## orthorhombic Fe2OF3 in #31
DFT-PBE results
remark: not the ground state; doubtful: the cells may be in different spin or electronic states, so their differences needn't come from the stated change
volume: 12.0 Å³ per atom